DFT results

Task: estimate the PBE0-D3(BJ) result for the gas-phase reaction Mn(hfac)2 → Mn(hfac) + hfac (hfac: hexafluoroacetylacetonato) (remark: not checked against measurements).
Answer: bond dissociation enthalpy at 298 K 460.8 kJ/mol and entropy change of the reaction at 298 K and 1 bar 216 J/(mol K)

Task: estimate the ωB97M(2)//PBE0-D3(BJ) result for the gas-phase reaction BCl(NMe2)2 → BCl(NMe2) + NMe2 (remark: not checked against measurements).
Answer: bond dissociation enthalpy at 298 K 471.1 kJ/mol

Q: What does ωB97M(2)//PBE0-D3(BJ) give for the gas-phase reaction BEt2 → BEt + Et (remark: not checked against measurements)?
A: The bond dissociation enthalpy at 298 K is 307.4 kJ/mol.

Q: What does r2SCAN-D4//PBE0-D3(BJ) give for the gas-phase reaction AuI → Au + I (remark: not checked against measurements)?
A: The bond dissociation enthalpy at 298 K is 235.5 kJ/mol.

Q: What does CCSD(T)//PBE0-D3(BJ) give for the gas-phase reaction BiMe2(SMe) → BiMe2 + SMe (remark: not checked against measurements)?
A: The bond dissociation enthalpy at 298 K is 222.8 kJ/mol.

Q: What does ωB97M-V//PBE0-D3(BJ) give for the gas-phase reaction SbMe2(NiPr2) → SbMe2 + NiPr2 (remark: not checked against measurements)?
A: The bond dissociation enthalpy at 298 K is 215.1 kJ/mol, the Δ$_r$G (298 K, 1 bar) is 157 kJ/mol, the Δ$_r$G (500 K, 1 bar) is 117 kJ/mol and the Δ$_r$G (700 K, 1 bar) is 78 kJ/mol.

Task: estimate the PBE0-D3(BJ) result for the gas-phase reaction ZrCl4(C2H4) → ZrCl4 + C2H4 (remark: not checked against measurements).
Answer: bond dissociation enthalpy at 298 K 20.8 kJ/mol and entropy change of the reaction at 298 K and 1 bar 125 J/(mol K)

Q: What does ωB97M(2)//PBE0-D3(BJ) give for the gas-phase reaction Fe(mmp)3 → Fe(mmp)2 + mmp (mmp: 1-methoxy-2-methyl-2-propoxo) (remark: not checked against measurements)?
A: The bond dissociation enthalpy at 298 K is 267.9 kJ/mol.

Q: What does r2SCAN-D4//PBE0-D3(BJ) give for the gas-phase reaction SnH2(NCMe) → SnH2 + MeCN (NCMe: acetonitrile) (remark: not checked against measurements)?
A: The bond dissociation enthalpy at 298 K is 67.4 kJ/mol.

Q: What does ωB97M-V//PBE0-D3(BJ) give for the gas-phase reaction Ru(hfac)3 → Ru(hfac)2 + hfac (hfac: hexafluoroacetylacetonato) (remark: not checked against measurements)?
A: The bond dissociation enthalpy at 298 K is 330.4 kJ/mol, the Δ$_r$G (298 K, 1 bar) is 260 kJ/mol, the Δ$_r$G (500 K, 1 bar) is 211 kJ/mol and the Δ$_r$G (700 K, 1 bar) is 162 kJ/mol.

Task: estimate the PBE0-D3(BJ) result for the gas-phase reaction Ti(NMe2)3(NEt2) → Ti(NMe2)3 + NEt2 (remark: not checked against measurements).
Answer: bond dissociation enthalpy at 298 K 311.5 kJ/mol and entropy change of the reaction at 298 K and 1 bar 188 J/(mol K)

Q: What does r2SCAN-D4//PBE0-D3(BJ) give for the gas-phase reaction ZnEtCl → ZnCl + Et (remark: the same calculation in ωB97M-V missed its lab check)?
A: The bond dissociation enthalpy at 298 K is 267.0 kJ/mol.